First-principles data

Compound	Space group	Case	Theory	Remark	Isotropic ⁹⁹Tc hyperfine coupling a [MHz]	Axial ⁹⁹Tc hyperfine coupling b (A∥ = a + 2b) [MHz]
2H-AlN	-	Tc atom occupying an Al lattice site, charge +1, spin 1/2, about Cs symmetry, nucleus: Tc with 4 N at 1.90 to 2.07 Å, part of the defect and with the most spin	PBEsol on HSE06 geometries	transition-metal guests' couplings missed their lab check; the orbital term is left out, and may be large	-189	110
tetragonal GeO2	-	Tc atom occupying a Ge lattice site, charge -1, spin 1, about D2h symmetry, nucleus: Tc with 6 O at 2.00 to 2.01 Å, part of the defect and with the most spin	PBEsol on HSE06 geometries	transition-metal guests' couplings missed their lab check; the orbital term is left out, and may be large	-256	62.6
wurtzite ZnO	P6_3mc	Tc atom occupying a Zn lattice site, charge +2, spin 1/2, about Cs symmetry, nucleus: Tc with 5 O at 1.84 to 2.15 Å, part of the defect and with the most spin	DD-PBE0 on HSE06 geometries	transition-metal guests' couplings missed their lab check; the ground state is unsure; the orbital term is left out, and may be large	-346	-133